First-principles data

We ran r²SCAN on P on In's site near the interface of Al2O3 on In-terminated InP(001) (0.9 Å into the InP from interface 1, the upper cation-terminated (001) face of InP against Al2O3, at a site bonded to 2 O + 2 P) (remark: one site in one model; one charge is only metastable; includes a wider rearrangement of the stack; not converged with the cell's size; the same calculation in HSE06 missed its lab check) and found that its transition level above valence band of InP (0/-1) is 1.42 eV and its transition level above valence band of InP (-1/-2) is 1.61 eV.

We ran HSE on a near-interface H interstitial at coherently strained In0.5Ga0.5As on InP(001) (d = 7.0 Å from interface 1 into InP, 1 P bond(s) for q = +1, 1 In bond(s) for q = -1) (remark: one site in one model; one charge is only metastable; its depth differs with its charge; this method missed its lab check) and found that its transition level above valence band of InP (+1/-1) is 1.30 eV, its transition level below conduction band of InP (+1/-1) is 0.02 eV, its transition level above valence band of In0.5Ga0.5As (0/-1) is 0.52 eV, its transition level below conduction band of In0.5Ga0.5As (0/-1) is -0.01 eV, its transition level above valence band of InP (0/-1) is 0.99 eV and its transition level below conduction band of InP (0/-1) is 0.34 eV.

We ran r²SCAN on a •In≡P2O dangling bond with an added F, near the HfO2/InP(001) interface with In termination (in the InP layer, 1.0 Å from its lower cation-terminated (001) boundary with HfO2 (interface 2)) (remark: one site in one model; a lower structure may be missing; the passivant doesn't stay bonded at the defect; the defect moves or rebonds away from this site; its depth differs with its charge; the same calculation in HSE06 missed its lab check) and found that its transition level above valence band of InP (+2/0) is 0.30 eV.